First-principles data

TlV2O4(IO3)3 (#46) by DFT (r2SCAN) => m*_h,∥c 0.75 m0, hole effective mass along a 9.2 m0, hole effective mass along b 13 m0
LiFe2I2Br6 (#2) by r2SCAN+U+rVV10 => effective mass of holes at 5° to the b-axis 1.6 m0, effective hole mass along a direction tilted 4° from the c axis 8.2 m0